First-principles data

DFT (r2SCAN) predicts that B on As's site in zinc-blende AlAs (F-43m) has a B–Al nearest-neighbour bond length for charge 0 of 2.15 Å, a boron displacement from the lattice site in the 0 charge state of 0.03 Å, a B–Al nearest-neighbour bond length for charge -1 of 2.13 Å, a boron displacement from the lattice site in the -1 charge state of 0.07 Å, a B–Al nearest-neighbour bond length for charge -2 of 2.08 Å and a boron displacement from the lattice site in the -2 charge state of 0.02 Å.
r²SCAN+rVV10 gives the band of the bend of OH bonded to two Hf (the lower in wavenumber of 2 such; one mode per cell) at the reacting site before the step OH* + aniline → NHPh* + H2O on hydroxylated monoclinic HfO2(-111) slab carrying 2.3 bridging and 2.3 terminal OH groups per square nanometer (in-plane cell area of 1.3 nm²) (remark: not checked against measurements) an IIR per cell (E ⊥ surface) of 35 km/mol.
LAK on r²SCAN geometries gives an O atom (bonded to 1 Ga and 3 Zn; 3.28 Å from the defect) at an O vacancy (charge 0; the missing O was bonded to 4 Zn; nearest metals Zn at 1.4 Å, Zn at 1.9 Å, Zn at 1.9 Å, Ga at 3.3 Å and Zn at 3.5 Å) in amorphous Ga-Zn-O with Ga:Zn = 1:5 (remark: such values missed their lab check; a learned potential made the glass) a NQCC C_Q for ¹⁷O of 2.14 MHz.
hybrid DFT (HSE06) gives Hf incorporated on the Si sublattice (Hf_Si) in zinc-blende Ge0.5Si0.5 (F-43m) (remark: a charge may not be stable) a most positive stable charge state of 2 e and a q_min (lowest stable charge state) of 0.00 e.
r²SCAN + transition-state theory with a kT/h prefactor gives oxygen vacancy (V_O) close to the interface between amorphous HfO2 and amorphous Al2O3 (1.9 Å into the amorphous HfO2 from interface 1, total charge +1, reaction: H in the O vacancy → the vacancy + H on a nearby anion) (remark: one path at one site in one model; not checked against measurements) a decadic logarithm of the forward rate constant in 1/s, corrected for zero-point energy, at 125 °C of -28.3, a decadic logarithm of the forward rate constant in 1/s, corrected for zero-point energy, at 400 °C of -11.3, a zero-point-corrected log10 of the reverse reaction rate in s⁻¹ at 125 °C of 9.9 and a zero-point-corrected log10 of the reverse reaction rate in s⁻¹ at 400 °C of 11.4.
transition-state theory on r²SCAN+rVV10 gives tetrakis(ethylmethylamido)hafnium adsorbed on a full inhibitor layer of acetylacetone (enol) (bound by Hacac + NH2* → C5H7O2* + NH3; 3.4 per nm²), less one molecule per cell, on a-Si3N4 surface bearing 4.3 NH2 groups and 4.3 NH groups per nm² (A = 1.16 nm², P = 10 Pa) (remark: not checked against measurements; crowded by its periodic images; one patch of a glass that a learned potential made; the slab has a lower form; with estimated vibrations) a log10 θ_mol,eq (fractional, non-reactive) at 250 °C of -7.0.
r²SCAN ΔSCF on HSE06 geometries gives an O atom (bonded to 1 H at 0.97 Å, 2 Hf at 2.17 to 2.27 Å and 1 Zn at 2.22 Å; bonded to the added H; 1.2 Å into the amorphous HfO2 from the interface) at an O vacancy with added H (charge +1; 0.4 Å into the amorphous HfO2 from the interface) in a stack of a-HfO2/a-In3GaZn2O8 stack (remark: atoms' shifts narrowly missed their lab check; one small model of the interface; atoms move off their sites; the passivant doesn't stay bonded at the defect) an O 1s chemical shift relative to the same atom in the absence of the defect of 2.19 eV.
harmonic transition-state theory on rev-vdW-DF2 gives the reaction Al(EtCp)Cl* → AlCl* + (EtCp)* on Al/Co-terminated CoAl(110) (remark: this method missed its lab check on barriers) a log₁₀ of the forward rate constant kf (s⁻¹) at 200 °C of 7.5, a log₁₀ of the forward rate constant kf (s⁻¹) at 300 °C of 8.5, a log₁₀ of the forward rate constant kf (s⁻¹) at 400 °C of 9.2 and a log10 kb (s⁻¹ per site, unit coverages) at 300 °C of 8.5.
hybrid DFT (HSE06) predicts that As on Se's site in free-standing monolayer 2H-WSe2 (remark: such sites, shapes and spins missed their lab check) has a net magnetic moment from spin at q = +1 of 0.0 Bohr magnetons, a d(As–W) to the nearest neighbour at q = +1 of 2.56 Å, a Bader partial charge on the As atom, cell charge +1 of -0.37 e, a net magnetic moment from spin at q = 0 of 1 Bohr magnetons, a d(As–W) to the nearest neighbour at q = 0 of 2.54 Å and a Bader partial charge on the As atom, cell charge 0 of -0.39 e.
transition-state theory on r²SCAN+rVV10 gives the reaction HfCp2Cl2 → Hf(C5H5)2Cl* + Cl* (HfCp2Cl2 = dichlorobis(cyclopentadienyl)hafnium) on bare tungsten(110) (A = 1.13 nm², P = 10 Pa) (remark: this method missed its lab check on sticking probabilities; an upper limit; no saddle was found) a decadic logarithm of the reaction probability per incident molecule at 250 °C of 0.0.
r²SCAN+rVV10 predicts that monoclinic (P21/c) Hf0.5Zr0.5O2 with Ce on 6.25% of the cation sites (clamped to the polar phase's (001) plane at -1% biaxial strain, in its own lowest orientation, one quasi-random Hf15Zr15Ce2O64 cell) has a CN_eff(Ce) of 6.6, a mean Ce bond length of 2.239 Å, a CN_eff(Hf) of 6.7, a mean Hf bond length of 2.121 Å, a CN_eff(Zr) of 6.7 and a mean Zr bond length of 2.134 Å.
LAK on r²SCAN geometries predicts that an O atom (neighbours Zn at 1.87 Å (which has 3 O), Ga at 1.87 Å (5 O), In at 2.08 Å (5 O); 2.66 Å from the defect) at an O vacancy holding one H (charge +1; as H on metal; the missing O was bonded to 3 In and 1 Zn; nearest metals Zn at 2.0 Å, In at 2.2 Å, In at 2.5 Å, In at 2.5 Å and In at 3.6 Å) in amorphous indium gallium zinc oxide with an atomic ratio of In:Ga:Zn = 3:1:2 (remark: such values missed their lab check; a learned potential made the glass) has a NQCC C_Q for ¹⁷O of 5.20 MHz and an electric-field-gradient (EFG) asymmetry η of 0.63.
r²SCAN+rVV10 gives the reaction Ru(EtCp)2 → Ru(EtCp)* + EtCp* (Ru(EtCp)2 = bis(ethylcyclopentadienyl)ruthenium) at a full inhibitor layer of 3-hexyne (bound by hexyne → C6H9* + ½ H2; 3.3 per nm²), less one molecule per cell, on bare Mo(110) (1.54 nm² cell) (remark: not checked against measurements; a spectator ligand has slipped on or left its metal; the inhibitors move aside, over an unknown barrier) a reaction energy before product desorption, relative to the separated reactants of 0.73 eV.
RPBE//rev-vdW-DF2 predicts that Ti(CH3)2Cp2 adsorbed on Al-terminated Al3Ti(110) precovered with 2.7 CH3CH(CH2)CH3 per nm² (in-plane cell area 1.87 nm²) (remark: the same calculation in rev-vdW-DF2 missed its lab check on clean surfaces; the program warned about an electronic state; an adsorbed state may be short-lived; it may split as it lands) has an energy of adsorption (negative = exothermic) of 0.97 eV.
DFT (r2SCAN) predicts that an ordered alloy with Ga on 1 of 2 Al sites in AlN (P63mc) (wurtzite structure, neutral AlGaN2 cell of symmetry P3m1, Ga fills whole (0001) planes, in shear on (10-10) along [-12-10], other stresses relaxed) has a shortest interatomic distance d(Al–N) at the highest stress for pairs that were neighbours before straining of 1.88 Å, a max. Al-N interatomic distance at max. stress (zero-strain neighbor list) of 1.96 Å, a shortest interatomic distance d(Ga–N) at the highest stress for pairs that were neighbours before straining of 1.91 Å and a max. Ga-N interatomic distance at max. stress (zero-strain neighbor list) of 1.98 Å.
rev-vdW-DF2//r²SCAN+rVV10 predicts that a neutral Sb atom on Si's site in clean Si(001)-2×1, with its top two layers of Ge (2.36 nm² cell) (remark: r2SCAN+rVV10 missed its lab check; may include the trapping of the dopant's carrier) has a ΔE_seg (L9 → L3, trough site between dimer rows), <0 favourable of -0.40 eV, an E_seg(9→4), inter-row site, negative = favourable of -0.29 eV, a segregation energy from layer 9 to layer 4 (beneath a dimer row), negative if favorable of -0.19 eV and an E_seg, 9th → 6th layer (negative if favorable) of -0.10 eV.